Calculated properties

1. ScMg₂LiSe₄ in P2/m, monoclinic: r2SCAN shifted to the HSE06 gap long-wavelength index of refraction 2.55, high-frequency dielectric constant ε∞ 6.50, n at 589 nm 2.78, long-wavelength birefringence 0.109, refractive-index anisotropy at 589 nm 0.158, lowest photon energy with direct absorption coefficient α_dir ≥ 1 μm⁻¹ 2.24 eV
2. Au₂SrGeSe₄ in I222, orthorhombic: r2SCAN+rVV10 shifted to the HSE06 gap long-wavelength index of refraction 2.77, high-frequency dielectric constant ε∞ 7.68, n at 589 nm 3.15, long-wavelength birefringence 0.287, refractive-index anisotropy at 589 nm 0.433, lowest photon energy with direct absorption coefficient α_dir ≥ 1 μm⁻¹ 2.21 eV
3. C₄H₄N₂ in Pna2₁, orthorhombic: r2SCAN+rVV10 shifted to the HSE06 gap long-wavelength index of refraction 1.71, high-frequency dielectric constant ε∞ 2.94, n at 589 nm 1.74, long-wavelength birefringence 0.289, refractive-index anisotropy at 589 nm 0.312, νd 33
4. HfNa₄Te₄ in I4̄2m, tetragonal: r2SCAN+rVV10 shifted to the HSE06 gap long-wavelength index of refraction 2.12, high-frequency dielectric constant ε∞ 4.51, n at 589 nm 2.29, long-wavelength birefringence 0.016, refractive-index anisotropy at 589 nm 0.019, νd 8.0
5. BaMgAsF in P4/nmm: r2SCAN shifted to the HSE06 gap long-wavelength index of refraction 2.42, high-frequency dielectric constant ε∞ 5.87, n at 589 nm 2.63, long-wavelength birefringence 0.083, refractive-index anisotropy at 589 nm 0.122, lowest photon energy with direct absorption coefficient α_dir ≥ 1 μm⁻¹ 2.99 eV
6. PuBi₂Tl₃S₆ in C2/m, monoclinic: r2SCAN+rVV10 shifted to the HSE06 gap long-wavelength index of refraction 3.00, high-frequency dielectric constant ε∞ 9.00, n at 589 nm 3.35, long-wavelength birefringence 0.002, refractive-index anisotropy at 589 nm 0.017, lowest photon energy with direct absorption coefficient α_dir ≥ 1 μm⁻¹ 2.21 eV
7. Lu2CCl2 in R-3m: r2SCAN+rVV10 shifted to the HSE06 gap long-wavelength index of refraction 2.56, high-frequency dielectric constant ε∞ 6.55, n at 589 nm 2.77, long-wavelength birefringence 0.335, refractive-index anisotropy at 589 nm 0.396, lowest photon energy with direct absorption coefficient α_dir ≥ 1 μm⁻¹ 1.85 eV
8. Rb2PaBr2Cl4 in I4/mmm: r2SCAN+rVV10 shifted to the HSE06 gap long-wavelength index of refraction 1.69, high-frequency dielectric constant ε∞ 2.86, n at 589 nm 1.71, long-wavelength birefringence 0.021, refractive-index anisotropy at 589 nm 0.023, νd 44
9. KYGeS3 in P21/m: r2SCAN+rVV10 shifted to the HSE06 gap long-wavelength index of refraction 2.47, high-frequency dielectric constant ε∞ 6.09, n at 589 nm 2.75, long-wavelength birefringence 0.453, refractive-index anisotropy at 589 nm 0.886, lowest photon energy with direct absorption coefficient α_dir ≥ 1 μm⁻¹ 1.87 eV
10. Ga₃AsTeSe₂ in Cm, monoclinic: r2SCAN+rVV10 shifted to the HSE06 gap long-wavelength index of refraction 2.94, high-frequency dielectric constant ε∞ 8.65, n at 589 nm 3.31, long-wavelength birefringence 0.036, refractive-index anisotropy at 589 nm 0.053, lowest photon energy with direct absorption coefficient α_dir ≥ 1 μm⁻¹ 1.66 eV
11. K2LiP in Cmcm: r2SCAN+rVV10 shifted to the HSE06 gap long-wavelength index of refraction 2.33, high-frequency dielectric constant ε∞ 5.44, n at 589 nm 2.85, long-wavelength birefringence 0.036, refractive-index anisotropy at 589 nm 0.010, lowest photon energy with direct absorption coefficient α_dir ≥ 1 μm⁻¹ 1.94 eV
12. (UO2)2(C2O4)(OH)2·2H2O in P-1: r2SCAN+rVV10 shifted to the HSE06 gap long-wavelength index of refraction 1.73, high-frequency dielectric constant ε∞ 3.00, n at 589 nm 1.76, long-wavelength birefringence 0.159, refractive-index anisotropy at 589 nm 0.159, νd 36